At the r²SCAN level, Ni substituting for C (Ni_C) in Si2CN4 (space group No. 41) (remark: this charge state isn't settled) shows a nearest-neighbour Ni–N distance, charge state -2 of 1.68 Å, a Ni off-site displacement, q = -2 of 0.59 Å, a nearest-neighbour Ni–N distance, charge state -3 of 1.74 Å and a Ni off-site displacement, q = -3 of 0.64 Å.